Calculations on ZnAg (#227) with DFT (PBEsol) yield a computed band gap of 0.00 eV. As measured, ZnAg (phase not stated) has a band gap of 0 eV (metallic, no gap).